DFT results

compound; space group; system; functional; remark; result
tetragonal Ga₂ZnSe₄; P4̄2m; bismuth at the selenium position, 1/16 substitution; LDA; doubtful: it includes the strain energy of another functional's geometry; ΔE_sub 2.20 eV
β-ZnP₂; -; boron at the zinc position (site 1 of 2), 1/8 substitution; PBEsol; doubtful: the k-mesh, or the interpolation on it, may be too coarse; "net μ_spin per cell 0.304 Bohr magnetons; maximum local spin moment 0.038 Bohr magnetons"
(010)-oriented monoclinic TaLaCa₂O₆ surface; C2/m; 11.7-Å-thick slab; r²SCAN+D3(BJ)-ATM; -; E_vac − E_CBM 2.18 eV
(100)-oriented tetragonal HfLa₄As₅ surface; I4; 9.4-Å-thick slab; optB88-vdW; doubtful: it includes the strain energy of another functional's geometry; γ_surf 1.08 J/m^2